First-principles data

[r2SCAN on r2SCAN+rVV10 geometries] clean (100) surface of silicon with p(2×2) ordering of buckled dimers, intact adsorbed MoO2Cl2, θ = 0.85 nm⁻² (remark: at best metastable, as a reacted form is lower): adsorbate-induced vacuum level shift relative to the adsorbate-free surface = -0.02 eV
[r2SCAN on r2SCAN+rVV10 geometries] OH-terminated α-cristobalite SiO₂(101) bearing 4.9 single Si–OH groups per square nanometer, adsorbed product of the step O-H* + Cu(hfac)2 → O-Cu(hfac)* + Hhfac, θ = 0.61 nm⁻² (remark: the product may have lower forms): adsorbate-induced vacuum level shift relative to the adsorbate-free surface = -0.32 eV
[r2SCAN on r2SCAN+rVV10 geometries] β-Si₃N₄(101̄0) slab terminated by 4.5 NH₂ and 4.5 NH per square nanometer of surface, intact adsorbed Hf(NMe2)4, θ = 0.76 nm⁻²: adsorbate-induced vacuum level shift relative to the adsorbate-free surface = 1.02 eV
[r2SCAN on r2SCAN+rVV10 geometries] fluorinated monoclinic HfO2(-111), with 18.3 F per nm², intact adsorbed benzotriazole, coverage 0.76 per nm² (remark: the surface is metastable, as it has a lower form; a bond of the surface opens): adsorbate-induced vacuum level shift relative to the adsorbate-free surface = -1.58 eV